Simulation summary

DFT (r2SCAN) predicts that α-AlLuB4 has a reflectivity at 450 nm of 43 %, a reflectivity at 550 nm of 45 %, a reflectivity at 633 nm of 49 % and a reflectivity at 650 nm of 50 %.

DFT (r2SCAN) predicts that In7Cu5Y (space group Imm2, No. 44) has a reflectivity at 450 nm of 70 %, a reflectivity at 550 nm of 71 %, a reflectivity at 633 nm of 71 % and a reflectivity at 650 nm of 71 %.

DFT (r2SCAN) predicts that CaRh2SiP (space group I4mm) has a reflectivity at 450 nm of 36 %, a reflectivity at 550 nm of 51 %, a reflectivity at 633 nm of 53 % and a reflectivity at 650 nm of 54 %.

DFT (r2SCAN) predicts that Hf2CuZn (space group Amm2) has a reflectivity at 450 nm of 42 %, a reflectivity at 550 nm of 47 %, a reflectivity at 633 nm of 54 % and a reflectivity at 650 nm of 54 %.

DFT (r2SCAN) gives Sc4Au3Zn (space group R-3m) a reflectivity at 450 nm of 34 %, a reflectivity at 550 nm of 37 %, a reflectivity at 633 nm of 43 % and a reflectivity at 650 nm of 45 %.

DFT (r2SCAN) predicts that Sc5SiSe4 (space group I4/m) has a reflectivity at 450 nm of 32 %, a reflectivity at 550 nm of 32 %, a reflectivity at 633 nm of 26 % and a reflectivity at 650 nm of 25 %.

DFT (r2SCAN) predicts that GaZn6CuBa2 (space group R-3m, No. 166) has a reflectivity at 450 nm of 60 %, a reflectivity at 550 nm of 60 %, a reflectivity at 633 nm of 61 % and a reflectivity at 650 nm of 62 %.

DFT (r2SCAN) gives Pt7MgGe2 (space group I4/mmm, No. 139) a reflectivity at 450 nm of 60 %, a reflectivity at 550 nm of 62 %, a reflectivity at 633 nm of 62 % and a reflectivity at 650 nm of 62 %.

DFT (r2SCAN) gives Ni5GaBi (space group P4/mmm) a reflectivity at 450 nm of 52 %, a reflectivity at 550 nm of 64 %, a reflectivity at 633 nm of 66 % and a reflectivity at 650 nm of 67 %.

DFT (r2SCAN) predicts that Sc2HfRu3 (space group P4/mmm) has a reflectivity at 450 nm of 41 %, a reflectivity at 550 nm of 47 %, a reflectivity at 633 nm of 43 % and a reflectivity at 650 nm of 41 %.

r²SCAN+rVV10 predicts that Bi5Au2Ca4 (space group P2/m, No. 10) has a reflectivity at 450 nm of 55 %, a reflectivity at 550 nm of 66 %, a reflectivity at 633 nm of 69 % and a reflectivity at 650 nm of 70 %.

DFT (r2SCAN) gives Ga4MgSr5 (space group P4/mmm, No. 123) a reflectivity at 450 nm of 59 %, a reflectivity at 550 nm of 63 %, a reflectivity at 633 nm of 64 % and a reflectivity at 650 nm of 64 %.